Relaxed structures from a DFT study of the aqueous cleavage of the Si-O bond of Si(OH)F2-OSiH3 (a cluster model of SiO2) by F⁻; 4 further explicit waters

They can include metastable forms and fragments. Learned potentials proposed many of the starting structures.

The reactants' complex (3 F, 12 H, 6 O and 2 Si atoms, charge -1, singlet), relaxed in B3LYP-D4 in a continuum of water:
23
pbc="F F F"
O -1.481 1.221 0.259
Si -0.555 1.952 -0.81
F -1.136 1.665 -2.275
F -0.669 3.547 -0.673
O 0.985 1.542 -0.784
Si 2.614 1.594 -0.53
F -0.551 0.109 2.191
O -2.165 -2.048 1.982
O 0.229 -1.82 -1.411
O -2.423 -1.323 -0.773
O 1.353 -1.257 1.014
H -1.074 0.757 1.119
H 2.885 1.619 0.924
H 3.218 0.399 -1.156
H 3.15 2.822 -1.161
H -2.348 -1.951 1.023
H -1.575 -1.28 2.163
H 0.672 -1.606 -0.55
H 0.586 -1.177 -2.042
H -2.332 -0.399 -0.47
H -1.507 -1.547 -1.064
H 0.659 -0.742 1.507
H 1.462 -2.077 1.518

The products' complex (3 F, 12 H, 6 O and 2 Si atoms, charge -1, singlet), relaxed in B3LYP-D4 in a continuum of water:
23
pbc="F F F"
O -0.518 1.269 -0.195
Si -1.6 0.609 -1.274
F -0.494 0.913 -2.54
F -2.762 0.324 -0.032
O 2.02 0.654 -0.495
Si 2.505 -0.192 -1.831
F -2.677 1.623 -1.988
O -0.551 0.83 2.483
O -1.65 -1.019 -1.635
O 2.08 -0.063 2.179
O -2.478 -1.191 2.21
H -0.677 1.156 0.778
H 3.867 -0.689 -1.525
H 1.61 -1.345 -2.103
H 2.564 0.669 -3.039
H -1.15 0.052 2.534
H 0.361 0.458 2.467
H -2.647 -0.762 1.344
H 1.059 0.939 -0.437
H 2.153 0.124 1.214
H 2.165 -1.026 2.253
H -1.059 -1.27 -2.359
H -2.121 -2.065 1.991

An intermediate (3 F, 12 H, 6 O and 2 Si atoms, charge -1, singlet), relaxed in B3LYP-D4 in a continuum of water:
23
pbc="F F F"
O 0.912 -0.487 -1.519
Si 0.55 1.132 -1.39
F -0.715 0.922 -2.522
F 1.242 2.217 -2.411
O -0.507 1.694 -0.238
Si -2.14 1.882 -0.163
F 1.863 1.398 -0.303
O -0.827 -1.186 2.057
O -1.131 -2.042 -0.539
O 1.686 -0.048 2.072
O 2.803 -1.646 0.124
H 1.65 -0.835 -0.962
H -2.854 0.609 -0.424
H -2.459 2.335 1.213
H -2.61 2.91 -1.125
H -1.002 -1.483 1.129
H -1.559 -0.591 2.277
H -0.424 -1.511 -0.981
H -1.961 -1.71 -0.914
H 0.762 -0.399 2.086
H 1.687 0.623 1.362
H 2.464 -1.202 0.94
H 2.57 -2.581 0.23

An intermediate (3 F, 12 H, 6 O and 2 Si atoms, charge -1, singlet), relaxed in B3LYP-D4 in a continuum of water:
23
pbc="F F F"
O -0.676 -1.72 0.075
Si 0.748 -1.277 -0.803
F 1.996 -0.704 -1.828
F 0.477 -2.537 -1.921
O 0.936 0.121 0.217
Si 1.835 1.473 -0.002
F 1.82 -2.223 0.093
O -0.438 -0.196 -1.996
O -1.864 1.61 -0.704
O -2.215 -0.015 1.433
O 0.283 0.006 2.875
H -1.098 -2.509 -0.289
H 1.528 2.16 -1.283
H 3.296 1.205 0.051
H 1.503 2.402 1.109
H -0.986 0.512 -1.531
H -2.726 1.784 -1.112
H 0.057 0.255 -2.699
H -1.579 0.195 2.144
H -2.065 1.115 0.136
H -1.714 -0.704 0.916
H 0.344 -0.906 3.196
H 0.539 -0.046 1.921

An intermediate (3 F, 12 H, 6 O and 2 Si atoms, charge -1, singlet), relaxed in B3LYP-D4 in a continuum of water:
23
pbc="F F F"
O -0.897 -1.24 0.603
Si 0.494 -1.505 -0.446
F 1.86 -1.754 -1.473
F -0.047 -3.109 -0.785
O 1.126 0.132 0.011
Si 2.383 0.394 1.044
F 1.437 -2.143 0.866
O -0.387 -0.853 -1.837
O -0.509 2.024 -0.05
O -1.727 0.873 1.896
O -1.889 1.247 -2.049
H -1.54 -1.956 0.525
H 2.665 1.855 0.977
H 3.62 -0.322 0.652
H 2.06 0.079 2.459
H 0.214 1.252 -0.094
H -1.129 1.836 -0.851
H 0.155 -0.908 -2.636
H -1.257 0.943 2.741
H -1.044 1.743 0.775
H -1.415 0.008 1.478
H -2.803 1.03 -1.809
H -1.373 0.375 -1.999

An intermediate (3 F, 12 H, 6 O and 2 Si atoms, charge -1, singlet), relaxed in B3LYP-D4 in a continuum of water:
23
pbc="F F F"
O -0.654 -1.541 1.059
Si 0.413 -1.618 -0.32
F 1.498 -1.498 -1.615
F 0.031 -3.219 -0.707
O 1.095 0.219 0.185
Si 2.44 0.495 1.147
F 1.709 -2.114 0.687
O -0.797 -0.878 -1.31
O -0.598 2.157 0
O -2.233 0.584 1.52
O -0.72 1.424 -2.656
H -0.252 -1.888 1.867
H 2.565 1.971 1.235
H 3.645 -0.067 0.506
H 2.259 -0.05 2.51
H 0.432 0.993 0.095
H -0.807 2.074 -0.959
H -1.658 -0.837 -0.872
H -3.116 0.343 1.204
H -1.33 1.697 0.482
H -1.673 -0.23 1.38
H -1.519 1.464 -3.201
H -0.73 0.517 -2.24
